Computed values

Crystal & Space group & System & Theory & Remark & Result \\
\hline
YCu₆Ga₆ & C2/m & - & r²SCAN+SOC & - & N(E) within ~0.4 eV of EF 0.241 states/eV per atom \\
CaRhSn₂ & Cmcm & (001) face, film thickness 14.9 Å & PBEsol & - & vacuum work function 4.06 eV \\
LaLu₃O₆ & Cm & - & r²SCAN+D4 & - & E_mix (ref. Lu₂O₃ and La₂O₃, both P-3m1) 22.88 meV/atom \\
TiVC & I4₁md & - & PBEsol & - & formation enthalpy -0.57 eV/atom \\
Tl₃TaS₄ & I-43m & Pb_Tl defect, 1-in-12 replacement & PET-OMat-S (machine-learned potential) & - & substitutional energy 0.63 eV \\
Ag₃AsS₄ & Pmn2₁ & - & HSE06 & - & strong-absorption onset (α = 10 μm⁻¹) 2.532 eV; reflectance at 589 nm 24.77 %; 589 nm refractive index 2.961; extinction coefficient κ (λ = 589 nm) 0.236; 193 nm refractive index 2.113; extinction coefficient κ (λ = 193 nm) 1.178 \\
Ta₂Mo₂CN & P-3m1 & (11-20) face, film thickness 9.3 Å & LDA & - & N(E) within ~0.2 eV of EF 0.623 states/eV per atom \\
Ba₂MgAg₃Zn₄ & P-4m2 & Ag_Zn⁰ defect (site 2 of 3), 30-atom supercell, referenced to the pure elements & LDA & doubtful: it includes the strain energy of another functional's geometry & ΔEf -0.17 eV \\
Ag₂Al & C2/c & (001) face, film thickness 4.6 Å & HSE06 & - & calculated energy band gap 0.00 eV \\
NiPtTe₁₀ & C2/m & - & SevenNet-l3i5 (machine-learned potential) & - & formation enthalpy -0.13 eV/atom \\
ZrNi₂Sn & P6₃/mmc & - & MACE-MPA-0 (machine-learned potential) & - & formation enthalpy -0.56 eV/atom \\
Ga4AlSb5 & I-4 & (100) surface, 19.4 Å film & HSE06 & - & ionization energy 5.07 eV \\
ordered GaP₀.₅As₀.₅ & - & film, in (110) orientation,, about 10 Å thick, with antimony in place of the outermost arsenic & HISS & - & CBM depth below vacuum 3.84 eV \\
TiMo₂TaSi₄ & Pmm2 & Mo_Ti⁰ defect, 32-atom supercell, referenced to the pure elements & rSCAN & doubtful: it includes the strain energy of another functional's geometry & ΔEf 1.03 eV \\
Mn₂FePdNi₂ & P4mm & - & PBEsol & without LO-TO splitting & highest optical phonon frequency at Γ 273 cm⁻¹ \\
AgGaTe₂ & R3m & S_Te defect (next to 1 Ag and 3 Ga), 1-in-14 replacement & LDA & - & substitutional energy -0.19 eV \\
SrCa₂Cu₂ & P4/mbm & K_Sr defect, 1-in-6 replacement & PBEsol & - & substitutional energy 0.84 eV \\
ordered MoSe₁.₂₅Te₀.₇₅ & Pm & v_Te⁰ defect (site 2 of 3), 24 atoms per supercell & vdW-DF2 & - & calculated occupied-unoccupied gap 0.135 eV \\
ordered CdS₀.₂₅Se₀.₇₅ & C2/m & - & r²SCAN & - & minimum distance between any two atoms 2.760 Å \\
Co4Pd4PtNi4 & I4/m & - & PET-OMat-S (machine-learned potential) & - & formation enthalpy 0.03 eV/atom \\
Y₂NBi & P4/nmm & (100) face, film thickness 6.8 Å & MACE-MPA-0 (machine-learned potential) & - & specific surface energy 0.97 J/m^2 \\
ordered Mg₀.₅Zn₂.₅Hf₂ & P4/mmm & - & PET-MAD-S 1.6 (machine-learned potential) & doubtful: it relaxed to a cell whose proportions differ from the given one's by over 8%; without LO-TO splitting & highest optical phonon frequency at Γ 235 cm⁻¹ \\
RhAu₂Bi₄ & C2/m & v_Rh⁰ defect, 28 atoms per supercell & BLYP & - & N(E) within ~0.4 eV of EF 0.482 states/eV per atom \\
CaMgPd & Pnma & (100) face, film thickness 14.5 Å & r²SCAN+SOC & - & vacuum work function 3.74 eV \\
V₄Cr₃Mo₂ & Cm & - & vdW-DF2 & - & N(E) within ~0.4 eV of EF 0.885 states/eV per atom; E_mix (ref. V₄Mo₅ and V₄Cr₅, both C2/m) 26.65 meV/atom \\
Ta5W4Cu & P4/mmm & (101) surface, 12.6 Å film & HSE06 & - & N(E) within ~0.2 eV of EF 0.636 states/eV per atom \\
In₄AsNSb₂ & Pm & - & HSE12 & - & calculated energy band gap 0.00 eV \\
Sr₂Au₃Ga₄Bi & C222 & Pd_Au defect (5-fold site), 1-in-9 replacement & PBEsol & - & N(E) within ~0.4 eV of EF 0.394 states/eV per atom \\
Sr₂LaRh & R3m & (11-20) face, film thickness 4.1 Å & r²SCAN+SOC & doubtful: the cells may differ in a second way, such as a distortion that only some of them made, so their differences needn't come from the stated change & vacuum work function 2.41 eV \\
MgPb₃Se₂Te₂ & R3m & Te_Pb⁰ defect (site 2 of 3), 32-atom supercell, referenced to the pure elements & LDA & doubtful: it includes the strain energy of another functional's geometry & ΔEf 1.99 eV \\
AuSb₄Te₇ & P-3m1 & - & vdW-DF2 & doubtful: the cell's symmetry or starting geometry may have kept it from a lower structure & N(E) within ~0.4 eV of EF 0.478 states/eV per atom \\
LaPtBi & P6₃mc & (11-20) face, film thickness 9.4 Å & v2-sregTM & - & CBM depth below vacuum 3.64 eV \\